Calculated properties

Compound; Space group; Case; Functional; Remark; Result
WP; -; slab model of the (100) surface, about 11 Å thick, with Sb for the outermost P; PBE; -; mean density of states in a window of roughly ±0.2 eV centred on EF 0.419 states/eV per atom
osbornite (TiN); -; -; LDA; -; "mean density of states in a window of roughly ±0.2 eV centred on EF 0.408 states/eV per atom; mean Fermi velocity ⟨vF⟩ 7.212 10⁵ m/s"
PtAu₂Cu₉; P3̄m1; (0001) facet, 12.8 Å film; PBEsol; doubtful; mean density of states in a window of roughly ±0.2 eV centred on EF 0.283 states/eV per atom
Mg₃Sn; -; slab model of the (0001) surface, about 10 Å thick, with Cd for the outermost Mg; PBEsol; -; mean density of states in a window of roughly ±0.2 eV centred on EF 0.382 states/eV per atom
TiNbSiGe; Cm; (010) facet, 7.2 Å film; revPBE; -; mean density of states in a window of roughly ±0.2 eV centred on EF 0.759 states/eV per atom
NiAs-type CrSb; P6₃/mmc; (101̄0) facet, 10.4 Å film; LDA; -; "mean density of states in a window of roughly ±0.2 eV centred on EF 0.497 states/eV per atom; maximum local spin moment 3.328 Bohr magnetons"
FeAl; Pm3̄m; (110) facet, 8.1 Å film; PBE; -; "mean density of states in a window of roughly ±0.2 eV centred on EF 0.928 states/eV per atom; spin polarization near EF -57.00 %; maximum local spin moment 2.060 Bohr magnetons"
SrAu2; P6/mmm; (11-20) surface, 12.0 Å film; WC; -; mean density of states in a window of roughly ±0.2 eV centred on EF 0.270 states/eV per atom
hexagonal close-packed Ni; -; (0001) facet, 15.9 Å film; PBE; -; "mean density of states in a window of roughly ±0.2 eV centred on EF 1.894 states/eV per atom; spin polarization near EF -82.45 %; maximum local spin moment 0.723 Bohr magnetons"
C54 TiGe2; Fddd; (001) surface, 10.9 Å film; PBE; -; mean density of states in a window of roughly ±0.2 eV centred on EF 0.717 states/eV per atom
Al; Fm3̄m; -; optB88-vdW; -; "mean density of states in a window of roughly ±0.2 eV centred on EF 0.414 states/eV per atom; mean Fermi velocity ⟨vF⟩ 14.54 10⁵ m/s"
NbS₂; P4₂/mnm; (100) facet, 9.0 Å film; PBEsol; -; mean density of states in a window of roughly ±0.2 eV centred on EF 0.887 states/eV per atom
NbMoN₂; P6̄m2; (112̄0) facet, 5.9 Å film; AM05; -; mean density of states in a window of roughly ±0.2 eV centred on EF 0.502 states/eV per atom
C40 VSi₂; P6₄22; (0001) facet, 6.4 Å film; PBEsol; -; "mean density of states in a window of roughly ±0.2 eV centred on EF 0.729 states/eV per atom; spin polarization near EF -1.89 %; maximum local spin moment 1.070 Bohr magnetons"
C₂As₂Te; P3̄m1; -; PBE+D3(BJ); -; mean density of states in a window of roughly ±0.2 eV centred on EF 0.229 states/eV per atom
NbW₂SiGe₅; Cm; (010) facet, 9.3 Å film; r2SCAN; -; mean density of states in a window of roughly ±0.2 eV centred on EF 0.637 states/eV per atom
B2 RuAl; -; (110) facet, 6.4 Å film; PBEsol; -; mean density of states in a window of roughly ±0.2 eV centred on EF 1.002 states/eV per atom
Zr; -; slab model of the (0001) surface, about 8 Å thick, with Ta for the outermost Zr; PBE+SOC; -; mean density of states in a window of roughly ±0.2 eV centred on EF 1.611 states/eV per atom
L11 PtCu; R-3m; -; LDA; -; "mean density of states in a window of roughly ±0.2 eV centred on EF 0.430 states/eV per atom; mean Fermi velocity ⟨vF⟩ 7.422 10⁵ m/s"
NbNBr; P3m1; sheet, 2 layers; LDA; -; mean density of states in a window of roughly ±0.2 eV centred on EF 1.149 states/eV per atom
tetragonal BaFe₂As₂; -; (100) facet, 11.7 Å film; r2SCAN+rVV10; doubtful; mean density of states in a window of roughly ±0.2 eV centred on EF 0.894 states/eV per atom
CoPdGe₂; P2₁; -; PBEsol; -; mean density of states in a window of roughly ±0.2 eV centred on EF 0.523 states/eV per atom
BaPb₃; R3̄m; (0001) facet, 5.7 Å film; r2SCAN; -; mean density of states in a window of roughly ±0.2 eV centred on EF 0.438 states/eV per atom
TiNiGeSi; Pmn21; (100) surface, 5.8 Å film; RPBE; -; mean density of states in a window of roughly ±0.2 eV centred on EF 0.777 states/eV per atom
NiFe; P2/m; (001) facet, 6.2 Å film; PBE; -; "mean density of states in a window of roughly ±0.2 eV centred on EF 0.923 states/eV per atom; spin polarization near EF -65.74 %; maximum local spin moment 2.813 Bohr magnetons"
BaSn₅; -; slab model of the (112̄0) surface, about 8 Å thick, with Pb for the outermost Sn; LDA; doubtful; mean density of states in a window of roughly ±0.2 eV centred on EF 0.575 states/eV per atom
TiMoSi2; Pmn21; -; r2SCAN; -; mean density of states in a window of roughly ±0.2 eV centred on EF 0.438 states/eV per atom
TiTaSi₄; Amm2; (010) facet, 7.1 Å film; AM05; -; mean density of states in a window of roughly ±0.2 eV centred on EF 0.446 states/eV per atom
PtNi3Al4; Cmmm; (100) surface, 14.6 Å film; PBE; -; mean density of states in a window of roughly ±0.2 eV centred on EF 0.438 states/eV per atom
ScNbSi₂; Pmc2₁; (010) facet, 10.4 Å film; PBE; -; mean density of states in a window of roughly ±0.2 eV centred on EF 0.711 states/eV per atom
WIrO₄; Cmmm; (010) facet, 6.8 Å film; WC; -; mean density of states in a window of roughly ±0.2 eV centred on EF 0.889 states/eV per atom
TaC; P6₃mc; (112̄0) facet, 3.4 Å film; PBE; doubtful: the average over energy may be far from the value at the Fermi level itself, and can even change the other way; mean density of states in a window of roughly ±0.2 eV centred on EF 0.383 states/eV per atom